Calculated properties

GGA-PBEsol gives the band of the antisymmetric N-H stretch of NH2 bonded to Si (one mode per cell) at the reacting site after the step N-H* + SiMe3(NMe2) → N-SiMe3* + HNMe2 on Si(100)-(2×1):H,NH₂ (one of each per dimer, NH₂ at the same end of every dimer in a row) (1.2 nm² cell) (remark: the product may have lower forms) a harmonic wavenumber of 3470 cm-1. r²SCAN predicts that the Σ81 (778)[1-10] symmetric tilt grain boundary in bcc Ta (remark: not checked against measurements; a lower structure may exist; may depend on the cell's size) has a work of separation to the crystal's plain, relaxed faces of 4.60 J/m².